GGA-PBEsol run on Fe4Pt intermetallic [I4/m] finished: majority-spin plasma energy = 4.7 eV, majority-spin electronic density of states N_↑(E_F) = 0.18 per eV per atom, majority-spin electron–phonon coupling constant λ = 0.09, λ_tr (majority spin) = 0.09, plasma frequency of the minority-spin carriers = 2.8 eV, Fermi-level DOS of minority-spin electrons = 0.43 per eV per atom